Calculated properties

We ran RPBE ΔSCF on r2SCAN+rVV10 geometries on a Cl atom (bonded to Si) of intact adsorbed SiH3Cl on clean Cu(111) (coverage 1.14 per nm²) (remark: its lab check passed, but had no case like this; at best metastable, as a reacted form is lower) and found that its Cl 2p3/2 core-level binding energy relative to EF (calibrated against one experimental peak) is 199.14 eV. When the gas-phase reaction Rh(iPr-amd)(chd) + NH3 → Rh(NH2)(chd) + HiPr-amd (chd: 1,3-cyclohexadiene, iPr-amd: N,N'-diisopropylacetamidinato) is calculated with ωB97M-V//PBE0-D3(BJ) (remark: not checked against measurements; the saddle lies below the separated products; the barrier from the reactants' complex may be much higher), the ΔH^‡ at 298 K for one step, referenced to isolated reactants is 12.2 kJ/mol, the Δ‡G (one step, 298 K, 1 bar, from separated reactants) is 64 kJ/mol, the Δ‡G (one step, 500 K, 1 bar, from separated reactants) is 98 kJ/mol and the Δ‡G (one step, 700 K, 1 bar, from separated reactants) is 131 kJ/mol. We ran HSE06 on r2SCAN geometries on an O atom (neighbours Ga at 1.78 Å (which has 3 O), Ga at 1.90 Å (5 O), In at 2.20 Å (5 O); 2.95 Å from the defect) at an O vacancy (charge +1; the missing O was bonded to 1 In and 2 Ga; nearest metals Ga at 1.5 Å, Ga at 1.8 Å, In at 2.2 Å, Ga at 3.4 Å and In at 3.4 Å) in amorphous indium gallium zinc oxide with an atomic ratio of In:Ga:Zn = 1:4:1 (remark: a learned potential made the glass; this form is never the stable one in HSE06) and found that its s-orbital spin population in the atom's PAW sphere is 0.004 electrons and its spin-up minus spin-down p occupancy of the atom's PAW sphere is 0.070 electrons. When the mean line of the regular Si atoms inside the amorphous SiO2 in a stack of a-La2O3-coated a-SiO2 is calculated with HSE06 ΔSCF (remark: one small model of the interface), the Si 2p peak position (binding energy, amorphous La2O3 VBM at zero, calibrated to one experimental peak) is 101.71 eV. We ran HSE06 hybrid DFT on the complex formed by a C vacancy defect and a substitutional Ti impurity at the Si site (v(C)–Ti(Si)) in 4H-SiC [P63mc] (4H polytype, charge +1, spin 1/2, on the hexagonal site of C and the quasi-cubic site of Si, about Cs symmetry, nucleus: Si with 3 C at 1.85 to 1.88 Å, 3.0 Å from the atom with the most spin, mean of 2 alike) (remark: the isotropic part lacks core polarization) and found that its eigenvalue of A(²⁹Si) closest to zero is -12.6 MHz, its ²⁹Si principal hyperfine coupling constant (intermediate in magnitude) is -14.0 MHz and its largest-magnitude principal value of the ²⁹Si hyperfine tensor is -31.5 MHz. When the etch step *In + *PH + HF(g) + HF(g) → *In-F + *PH-H + HF(g) (HF splitting its H-F bond over In and PH, with a second HF as the proton's relay) on InP(100)-(2×2), ending in P dimers with one H each (1.39 nm² cell) is calculated with HSE06-D3(BJ)//r2SCAN+rVV10 (remark: not checked against measurements), the co-adsorption energy of both molecules before reaction (negative if bound) is -0.95 eV, the ΔE (separated reactants → separated products) is -0.35 eV, the reaction energy from the separated reactants to the adsorbed products, before desorption is -0.83 eV and the ΔE_des of the gaseous product is 0.48 eV. When the reaction Bi(OH)2(g) → Bi(OH)(g) + OH(g) is calculated with PBE0-D3(BJ)//ωB97X-D3(BJ) (remark: not checked against measurements), the 0 K bond dissociation energy is 2.65 eV. When an isolated system of one neutral sulfur atom and one neutral lead atom (lowest electronic state found, head-on collision, by centre-of-mass energy) is calculated with scalar-relativistic LDA (remark: not checked against measurements; lacks spin-orbit coupling, which matters here), the distance of closest approach at 1 eV is 1.727 Å, the distance of closest approach at 3 eV is 1.678 Å, the distance of closest approach at 10 eV is 1.555 Å, the distance of closest approach at 30 eV is 1.364 Å and the distance of closest approach at 100 eV is 1.094 Å. When the gas-phase dissociative ionization e⁻ + Mg(vinyl)Cl → Mg(vinyl) + Cl⁺ + 2 e⁻ is calculated with r2SCAN-D4//ωB97X-D3(BJ) (remark: not checked against measurements), the thermodynamic threshold (T = 0 K) is 17.85 eV. When one impact of a neutral 6.8 eV Xe atom on clean Pt(111) (incident at 30° from the normal, on a line that passes 1.38 Å from Pt at the top and 1.12 Å from Pt at the top, slab at 0 K, depths below the host's highest atom, negative above it) is calculated with r2SCAN molecular dynamics (remark: one trajectory, not a mean), the kinetic energy of the substrate at t = 1.3 fs is 0.00 eV, the kinetic energy of the substrate at t = 24 fs is 0.00 eV, the kinetic energy of the substrate at t = 44.4 fs is 0.00 eV, the kinetic energy of the substrate at t = 65 fs is 0.01 eV, the kinetic energy of the substrate at t = 87.8 fs is 0.34 eV and the kinetic energy of the substrate at t = 93.5 fs is 0.72 eV. We ran GGA-PBEsol on wurtzite GaN with Y on 16.7% of the cation sites ((0001) film at +3% biaxial strain, one quasi-random Ga40Y8N48 cell, uniform polarization reversal through the layered hexagonal structure) (remark: the same calculation in r2SCAN+rVV10 missed its lab check; real films switch at far lower fields) and found that its intrinsic coercive field from max. dE/dP along the path, forward switching is 25.7 MV/cm and its Ec,int from the path's maximum slope, backward direction is 25.8 MV/cm. We ran transition-state theory on rev-vdW-DF2//r2SCAN+rVV10 on the reaction Mo(NtBu)2(NMe2)* + H2 → MoH(NtBu)(NHtBu)(NMe2)* on AlN(0001), with NH2 on three in four of the top Al atoms and NH3 on the rest, carrying the product of N-H* + Mo(NtBu)2(NMe2)2 → N-Mo(NtBu)2(NMe2)* + HNMe2 (1.00 nm² cell, gas at 10 Pa) (remark: not checked against measurements; the polar slab has an unscreened field; the precursor's own reaction is doubtful; the product can fall back, so it assumes a further step that takes 1 s; with estimated vibrations) and found that its log10 of the site-normalized net reaction rate in s⁻¹ at 150 °C, with competing channels neglected is -20.4, its log10 of the site-normalized net reaction rate in s⁻¹ at 250 °C, with competing channels neglected is -18.7, its log10 of the site-normalized net reaction rate in s⁻¹ at 350 °C, with competing channels neglected is -17.6 and its log10 of the site-normalized net reaction rate in s⁻¹ at 450 °C, with competing channels neglected is -16.8. We ran r2SCAN+rVV10 on an unsupported 4-cation-layer (101) slab cleaved from ferroelectric o-HfO2 (Pca21) (polar axis c, bare) (remark: the same calculation in HSE06 missed its lab check; the k-mesh can miss a band edge) and found that its ionisation potential from the bulk valence band maximum at the positively polarised face is 5.93 eV and its ionization energy (IE) from the bulk VBM at the face with negative polarization charge is 7.07 eV. When the gas-phase dissociation MoCl3(OiPr)⁻ → MoCl3⁻ + OiPr is calculated with ωB97M-V//ωB97X-D3(BJ) (remark: not checked against measurements), the energy of dissociation at 0 K is 3.28 eV. When polar orthorhombic (Pca21) HfO2 with Al on 6.25% of the cation sites, Sc on 6.25% of the cation sites and compensating vacancies on 3.12% of the O sites (stress-free, one quasi-random Hf28Al2Sc2O62 cell, single domain, axis 1 the long one and 3 along the polarization as counted from fluorite) is calculated with DFT-LDA (remark: not checked against measurements; the polar phase is strongly distorted; functionals disagree widely), the e33 is -0.20 C m⁻². When the complex formed by a substitutional N impurity at the O site and a substitutional Li impurity at the Zn site (N(O)–Li(Zn)) in InGaZnO4 [P2/m] (Ga and Zn ordered in rows, charge +3, C1 symmetry, atom: the defect's N, with 2 O and 1 Li as neighbours) is calculated with r2SCAN meta-GGA (remark: further local modes may be missing), the Einstein frequency along the stiffest axis (all other atoms fixed) is 887 1/cm, the Einstein wavenumber along the intermediate principal axis (all other atoms fixed) is 687 1/cm and the single-atom vibrational frequency in the softest direction with all other atoms frozen is 315 1/cm. When the reaction Mo(CH3C(CH2)(CH3)N)((CH3)3CN)Cl2* → Mo((CH3)3CN)Cl2* + CH3C(CH2)(CH3)N* on Mo(110) is calculated with rev-vdW-DF2 (remark: this method puts whole depositions too far uphill; a bond is so stretched that an adsorbate may be little more than its pieces), the reaction energy at infinite separation of the adsorbed species is 0.01 eV. We ran transition-state theory on RPBE with r2SCAN+rVV10's prefactor on a single Cu adatom at a close-packed step of Ag(100) (remark: the same calculation in r2SCAN+rVV10 missed its lab check on barriers) and found that its single-path rate of terrace migration by hopping at 25 °C is 4900 s⁻¹, its single-path rate of terrace migration by hopping at 100 °C is 290000 s⁻¹, its single-path rate of terrace migration by hopping at 250 °C is 3.2e+07 s⁻¹ and its single-path rate of terrace migration by hopping at 400 °C is 4.2e+08 s⁻¹. We ran harmonic transition-state theory on rev-vdW-DF2 on SiH2* → SiH* + H* on Si-terminated HfSi(210) (b < c < a) (remark: this method missed its lab check on barriers) and found that its log10(k1/s⁻¹), forward step, T = 200 °C is 7.9, its log10(k1/s⁻¹), forward step, T = 300 °C is 8.9, its log10(k1/s⁻¹), forward step, T = 400 °C is 9.6 and its log10 of the reverse rate coefficient in s⁻¹ per surface site at 300 °C, for unit coverages of the reacting species is 11.1. When Pd on Ir's site next to a vacancy of Ir in fcc Ir [Fm-3m] (in the lowest form on its migration path) is calculated with GGA-PBEsol (remark: this method missed its lab check), the lowest eigenvalue of the elastic dipole tensor (positive for lattice expansion) is -11.9 eV, the middle principal value of the elastic dipole tensor Pij (positive = expands the crystal) is -11.7 eV and the P1 (elastic dipole principal values ordered P1 ≥ P2 ≥ P3, positive for dilatation of the crystal) is -11.1 eV. We ran GGA-PBEsol on the band of the Si-O stretch of OH bonded to Si (mixed with the motion of the slab's own bonds; one mode per cell) at the reacting site before the step O-H* + HfCl4 → O-HfCl3* + HCl on SiO2 (amorphous, dried, strained and exposed Si sites, 1.4 free OH/nm²) (1.5 nm² cell) (remark: not checked against measurements; one small patch, and a learned potential made the glass; rough, from few k-points) and found that its infrared intensity per cell, sum of the two in-plane polarizations is 95 km/mol. When an isolated system of one neutral indium atom and one neutral tungsten atom (lowest electronic state found, classical scattering by the repulsive part of the potential, by centre-of-mass energy) is calculated with scalar-relativistic ωB97M-V (remark: not checked against measurements), the transport cross-section σtr at E = 100 eV is 5.52 Å², the transport cross-section σtr at E = 300 eV is 3.54 Å², the transport cross-section σtr at E = 1000 eV is 2.04 Å² and the transport cross-section σtr at E = 3000 eV is 1.15 Å². When an m-ZrO2 (110) slab in vacuum (P21/c, 8 cation layers) (with 3 H2O taken up on each face per 39 Å² cell) is calculated with r2SCAN+rVV10 (remark: not checked against measurements; sensitive to the arrangement of H; the k-mesh can miss a band edge), the mean ionization potential (IP) of the top and bottom surfaces is 6.25 eV, the depth of the conduction band minimum below the vacuum level, averaged over both faces is 1.94 eV and the calculated band gap (counting any surface states) is 4.32 eV. When the gas-phase dissociative ionization e⁻ + WO2(NMe2)2 → WO(NMe2)2 + O⁺ + 2 e⁻ is calculated with B2GP-PLYP-D3(BJ)//ωB97X-D3(BJ) (remark: not checked against measurements), the thermodynamic threshold (T = 0 K) is 20.93 eV.